Calculated properties

At the PBEsol level, a germanium dopant on an indium site (Ge_In) in Ag3In (C2/m) (1/8 substitution) shows a substitution energy of 0.64 eV.

According to TM, Tl substituting for In in ZnIn2 (Fm-3m) (1 in 16) (remark: doubtful: it includes the strain energy of another functional's geometry) has a substitution energy of 0.30 eV.

According to BEEF-vdW, a molybdenum dopant on a bismuth site (Mo_Bi) in copper bismuth oxide (Bi2CuO4) (P4/ncc) (1/8 substitution) (remark: not the ground state; doubtful: it includes the strain energy of another functional's geometry) has a substitution energy of -1.09 eV.

At the SevenNet-0+D3(BJ) (machine-learned potential) level, a tin dopant on a magnesium site (Sn_Mg) in rock salt magnesium oxide (1/16 substitution) shows a substitution energy of 6.28 eV.

At the PET-OMat-S (machine-learned potential) level, an antimony dopant on a hafnium site (Sb_Hf) in HfVS4 (P-3m1) (1/6 substitution) (remark: doubtful: it includes the strain energy of another functional's geometry) shows a substitution energy of 4.92 eV.

At the r2SCAN level, Pb substituting for Na in KNaTa2O6 (Fm-3m) (1 in 4) (remark: doubtful) shows a substitution energy of 2.50 eV.

According to PBEsol, a cadmium dopant on a titanium site (Cd_Ti) in D019 Ti3In (1/18 substitution) has a substitution energy of 0.50 eV.

At the r2SCAN+rVV10 level, a zirconium dopant on an yttrium site (Zr_Y) in YScAl2N4 (R3m) (1/4 substitution) shows a substitution energy of -0.63 eV.

According to rVV10, a tin dopant on a bismuth site (Sn_Bi) in Cu2InBi2Se2O4 (I4/mmm) (1/8 substitution) has a substitution energy of 0.02 eV.

According to PBEsol, a cadmium dopant on a palladium site (Cd_Pd) (13-fold site) in Pd6Al5 (C2/m) (1/18 substitution) (remark: doubtful: a label or description may not fit the structure that was computed) has a substitution energy of 0.84 eV.

According to HSE06, a thallium dopant on an indium site (Tl_In) in Ti5In2Bi (I4/mmm) (1/8 substitution) has a substitution energy of 0.57 eV.

At the r2SCAN+D3(BJ)-ATM+SOC level, a tantalum dopant on a zirconium site (Ta_Zr) in ZrSiC2 (P3m1) (1/9 substitution) (remark: doubtful) shows a substitution energy of 0.58 eV.

According to rev-vdW-DF2, a mercury dopant on an aluminum site (Hg_Al) in AuAlS2 (Ibam) (1/8 substitution) has a substitution energy of 3.24 eV.

At the MS-B86bl level, an aluminum dopant on an indium site (Al_In) in PdNi4In (F-43m) (1/4 substitution) (remark: doubtful: it includes the strain energy of another functional's geometry) shows a substitution energy of -0.83 eV.

According to PBEsol, Te substituting for S in AgPS (Pnma) (1 in 8) has a substitution energy of 0.79 eV.

At the GAM level, a lanthanum dopant on a strontium site (La_Sr) (site 2 of 2) in Sr3ScFe2O9 (P-3m1) (1/9 substitution) (remark: doubtful: it includes the strain energy of another functional's geometry) shows a substitution energy of -3.02 eV.